Calculated properties

| Compound | Symmetry | Case | Functional | Remark | Result | experiment |
|---|---|---|---|---|---|---|
| ScInN2 | P4/mmm | (110) surface, 6.9 Å film | PBE | - | work function φ 3.87 eV | - |
| ordered Hf₀.₅Zr₀.₅C | R-3m | chlorine replacing carbon (Cl_C), 1 out of 32 | r2SCAN | - | a-axis length 3.320 Å; c-axis lattice parameter 16.27 Å; mean distance between the dopant and its 6 nearest neighbours 2.524 Å; change in cell volume per atom 1.299 % | - |
| Ni₂HfTiO₆ | R3 | - | r2SCAN | - | total magnetic moment per atom 0.40 μ_B/atom | - |
| HfNCl | - | V substituting for Hf in a sheet, 1 in 8 | PBE | - | calculated widest band gap in the vicinity of the Fermi level 1.563 eV; calculated gap between the highest occupied and lowest unoccupied levels 0.000 eV | - |
| AgP₂BiSe₆ | R-3 | two-dimensional (2D) nanosheet, 1L nanosheet | PET-MAD-S 1.6+D3(BJ) (machine-learned potential) | - | energy of cleavage 0.30 J m-2 | - |
| W₂MoGeSi₅ | P1 | indium replacing germanium (In_Ge), 1 out of 4 | PBE | doubtful: it includes the strain energy of another functional's geometry | substitutional energy 1.60 eV | - |
| germanium monotelluride (GeTe) | - | thin (11-20)-oriented layer, thickness ≈ 13 Å | rev-vdW-DF2 | - | electron affinity (EA) 4.31 eV | - |
| NbWS2Se2 | Pm | sheet, 1 layer | PBEsol | doubtful: it includes the strain energy of another functional's geometry | ΔHf -0.87 eV atom⁻¹ | - |
| bcc potassium metal | - | (111) surface plane, slab thickness = 16.8 Å | r2SCAN | doubtful: it includes the strain energy of another functional's geometry | specific surface energy 0.15 J m-2 | K (bcc, Im-3m): mean surface energy = 0.149 J/m² |
| cubic perovskite KNiF3 | Pm-3m | - | PBEsol | - | largest local magnetic moment (spin contribution) 1.522 Bohr magnetons | ordered moment = 1.9 μB (perovskite, for Ni, neutron diffraction) |
| LiTi₃S₆ | P-3m1 | tin replacing titanium (Sn_Ti) (site 2 of 2), 1 out of 9 | PBE+D3(BJ) | - | a-axis length 3.431 Å; c-axis lattice parameter 17.08 Å; mean distance between the dopant and its 6 nearest neighbours 2.575 Å; change in cell volume per atom 3.677 % | - |
| HfTi₂N₂O | I4mm | neutral titanium vacancy (V_Ti) (next to 5 N and 1 O), 30-site supercell, all Δμ = 0 relative to the elemental phases | PET-OMat-S (machine-learned potential) | - | defect formation energy 1.29 eV | - |
| ordered GaTe₀.₅Se₀.₅ | P-6m2 | germanium replacing gallium (Ge_Ga) (next to 1 Ga and 3 Te), 1 out of 16 | rev-vdW-DF2 | - | calculated gap between the highest occupied and lowest unoccupied levels 0.000 eV | - |
| Zr₂SO₃ | Pmn2₁ | - | r2SCAN | - | ΔHf -3.02 eV atom⁻¹ | - |
| TiSi₂O₆ | C222 | - | SevenNet-l3i5 (machine-learned potential) | - | volume per atom 16.0 Å^3/atom | - |
| Cd2HfZrO6 | R3 | - | r2SCAN | doubtful: it includes the strain energy of another functional's geometry | ΔHf -2.69 eV atom⁻¹ | - |
| NaLiSc₂Te₄ | P4/mmm | bromine replacing tellurium (Br_Te) (next to 2 Na and 4 Sc), 6.25% Br-doped | PBE | - | a-axis length 6.043 Å; c-axis lattice parameter 5.819 Å; mean distance between the dopant and its 6 nearest neighbours 3.035 Å; change in cell volume per atom -0.257 % | - |
| CSi3 | Fmm2 | neutral C vacancy, 32-atom cell, C-rich | PET-MAD-S 1.6 (machine-learned potential) | - | defect formation energy 0.95 eV | - |
| antifluorite potassium monoxide | Fm-3m | (110) surface plane, slab thickness = 11.2 Å | r2SCAN+D3(BJ)-ATM | - | electron affinity (EA) 1.09 eV | - |
| La3NbO7 | Cmcm | - | r2SCAN | doubtful: it includes the strain energy of another functional's geometry | ΔHf -3.58 eV atom⁻¹ | - |
| KBiS2 | - | (11-20) film, about 10 Å thick | HSE06@PBE | - | calculated direct gap Eg,dir 1.837 eV | - |
| Zr3Ag | P4/mmm | under -1% of biaxial strain in the (001) plane | r2SCAN | - | near-Fermi-level density of states (DOS, window half-width ≈ 0.4 eV) 1.164 states/eV per atom | - |
| In3TeSeS | P3m1 | (11-20) surface, 8.3 Å film | PBEsol | - | specific surface energy 0.30 J m-2 | - |
| Na₂LiRh₃O₆ | C2/m | (010) surface plane, slab thickness = 14.1 Å | r2SCAN+D3(BJ)-ATM | - | VBM depth below vacuum 3.62 eV | - |